DFT results

Q: What does PET-OMat-S (machine-learned potential) give for Ge substituting for Sb in Mg4InSb in R-3m (1 in 4)?
A: The substitutional energy is 0.14 eV.

Task: estimate the r²SCAN result for Zr substituting for Nb in TiNbCuAl5 in P4/mmm (1 in 4).
Answer: substitutional energy -0.03 eV